First-principles data

## LaAu9Ga3 in C2/m, monoclinic
r²SCAN results
average Bader volume per La atom: 20.7 Å^3
average Bader volume per Au atom: 20.2 Å^3
average Bader volume per Ga atom: 12.6 Å^3

## BiMg2HfO6 in R3
r²SCAN results
incompressibility: 140 GPa